When a Si interstitial in ZrSi in #63 is calculated with r2SCAN + transition-state theory with r2SCAN vibrations (remark: this method missed its lab check on diffusion in compounds), the log10 of the defect's own diffusion coefficient in cm²/s at 300 °C (along a) is -15.1.

When wurtzite Al0.75Sc0.25N co-doped with Ca (2.08% of cation sites) and Si (2.08% of cation sites) (zero stress, single Al34Sc12SiCaN48 SQS, monodomain state) is calculated with HSE06 (remark: not checked against measurements), the elastic constant C11 is 324 GPa, the elastic constant C12 is 144 GPa, the elastic constant C13 is 128 GPa, the elastic constant C33 is 250 GPa and the elastic constant C44 is 103 GPa.

We ran CCSD(T)//PBE0-D3(BJ) on the gas-phase reaction BH2F → BH + HF (remark: not checked against measurements) and found that its activation enthalpy at 298 K (one step) is 470.8 kJ/mol.

When a C atom (in C3H5O2; bonded to 2 O and C) of reacted EtCOOH (split into C3H5O2 (on Hf) and H (on O)) on hydroxylated (-111) surface of monoclinic HfO2 with 2.3 terminal and 2.3 bridging OH groups per nm² (at a coverage of 0.76/nm²) is calculated with HSE06 ΔSCF on r2SCAN+rVV10 geometries (remark: its lab check passed, but had no case like this; other products may be lower; less sure, as electrons probably drifted into a level that the hole pulls down), the core-level C 1s binding energy (from the vacuum level of the adsorbate-free surface, calibrated to one measured line) is 294.07 eV.

We ran r2SCAN with half a core hole on an O atom (neighbours Zn at 1.90 Å (which has 5 O), In at 2.02 Å (5 O), In at 2.14 Å (6 O)) in non-crystalline In–Ga–Zn oxide with [In]:[Ga]:[Zn] = 5:1:3 (non-defective cell, melt-quench realization 4, spectrum broadened by 1 eV, photon energies calibrated using the experimental ZnO peak) (remark: such values missed their lab check; a learned potential made the glass) and found that its onset of the O K-edge absorption (where the cross-section reaches 0.25 Mb) is 530.71 eV, its centroid of the O K-edge absorption (over 528 to 548 eV) is 538.83 eV, its peak energy of the O K-edge absorption (1st of 5 peaks) is 532.0 eV, its peak energy of the O K-edge absorption (2nd of 5 peaks) is 535.0 eV, its peak energy of the O K-edge absorption (3rd of 5 peaks) is 537.1 eV and its peak energy of the O K-edge absorption (4th of 5 peaks) is 539.8 eV.

We ran harmonic transition-state theory on r2SCAN+rVV10//rev-vdW-DF2 on the reaction Ru(EtCp)* + O* → Ru(cyclo[C(CH2CH2)CHCHCHCH])* + OH* on Ru(10-11) (remark: the same calculation in rev-vdW-DF2 missed its lab check on barriers) and found that its log10 of the forward rate constant in s⁻¹ (200 °C, per site at unit coverages) is -2.9, its log10 of the forward rate constant in s⁻¹ (300 °C, per site at unit coverages) is -0.3, its log10 of the forward rate constant in s⁻¹ (400 °C, per site at unit coverages) is 1.5 and its log10 of the backward rate constant in s⁻¹ (300 °C, per site at unit coverages) is 2.3.

When the gas-phase reaction GeH3I → GeH2I + H is calculated with ωB97M-V//PBE0-D3(BJ) in PySCF, the bond dissociation enthalpy at 298 K is 340.6 kJ/mol.

When the gas-phase ion-pair formation e⁻ + Ru(CO)3(PMe3) → Ru(CO)2(PMe3)⁻ + CO⁺ + e⁻ is calculated with B2GP-PLYP-D3(BJ)//ωB97X-D3(BJ) (remark: not checked against measurements), the thermochemical threshold energy at 0 K is 14.82 eV.

We ran ωB97M-V//ωB97X-D3(BJ) on electron-impact dissociative attachment of TaHCl2 gas forming TaHCl and Cl⁻ (remark: not checked against measurements; a ground state's spin is unsure) and found that its thermochemical threshold energy at 0 K is 1.71 eV.

When NaCl-type MgO with 4 Be substituted for Mg per 16 formula units (one SQS realization, zero-stress geometry, s.g. P1) is calculated with HSE06 on r2SCAN+rVV10 geometries (remark: not checked against measurements), the calculated band gap is 6.5 eV.

We ran optB88-vdW//rev-vdW-DF2 on the reaction Ti(N(CH3)2)2Cl2* + Al* → Ti(N(CH3)2)2Cl* + AlCl* on Al-terminated γ-TiAl(110) (remark: the same calculation in rev-vdW-DF2 missed its lab check) and found that its activation barrier from the separately adsorbed reactants is 0.44 eV.

We ran PBEsol ΔSCF on r2SCAN+rVV10 geometries on a C atom (bonded to 3 H and N; one of 4 alike) of intact adsorbed SiH2(NMe2)2 on bare NiAl(110) (coverage 1.08 per nm²) (remark: not checked against measurements; the hole is probably overscreened in this small cell) and found that its core-level C 1s binding-energy shift (relative to C bonded to 3 H and N in gaseous SiH2(NMe2)2, after adding the adsorbate-free surface's work function) is -0.33 eV.